DFT-r2SCAN run on ZrMnNi2Ga2 in P-3m1 finished: shear modulus μ = 51 GPa, E-modulus = 133 GPa
r2SCAN+U run on NiIn2O4 in Imma finished: shear modulus μ = 53 GPa, E-modulus = 144 GPa
DFT-r2SCAN run on hexagonal LuFe₄B in #191 finished: shear modulus μ = 92 GPa, E-modulus = 232 GPa
r2SCAN+rVV10 run on NaScTe2 in R-3m finished: shear modulus μ = 24 GPa, E-modulus = 59 GPa
DFT-r2SCAN run on orthorhombic AlB₃C₃ in #62 finished: shear modulus μ = 68 GPa, E-modulus = 147 GPa
DFT-r2SCAN run on tetragonal MnCoAl₂ in #131 finished: shear modulus μ = 85 GPa, E-modulus = 203 GPa
DFT-r2SCAN run on monoclinic LiLuScTaO₆ in #6 finished: shear modulus μ = 69 GPa, E-modulus = 180 GPa
DFT-r2SCAN run on monoclinic KLiO₂ in #11 finished: shear modulus μ = 23 GPa, E-modulus = 59 GPa
DFT-r2SCAN run on rhombohedral SbAs in #166 finished: shear modulus μ = 23 GPa, E-modulus = 56 GPa
DFT-r2SCAN run on orthorhombic Tb₂MgS₄ in #29 finished: shear modulus μ = 41 GPa, E-modulus = 105 GPa
DFT-r2SCAN run on monoclinic NaFeCr₄S₈ in #8 finished: shear modulus μ = 32 GPa, E-modulus = 82 GPa
DFT-PBEsol run on orthorhombic TcFe₂Co in #63 finished: shear modulus μ = 185 GPa, E-modulus = 465 GPa
DFT-r2SCAN run on orthorhombic MoMn₄Fe₃ in #69 finished: shear modulus μ = 58 GPa, E-modulus = 151 GPa
DFT-r2SCAN run on trigonal BeSiN₂ in #156 finished: shear modulus μ = 102 GPa, E-modulus = 272 GPa
DFT-r2SCAN run on Fe5BeB2 in I4/mcm finished: shear modulus μ = 144 GPa, E-modulus = 349 GPa
DFT-r2SCAN run on orthorhombic Ti₃Ta₃Mn₆Ge₅Si in #38 finished: shear modulus μ = 89 GPa, E-modulus = 222 GPa